{"formula": "Pt₂HoSi", "sg": "Pnma", "xc": "DFT-r2SCAN", "density [g/cm³]": 14.06, "energy above competing phases [meV/atom]": -7, "states at Fermi level [per eV per atom]": 0.36}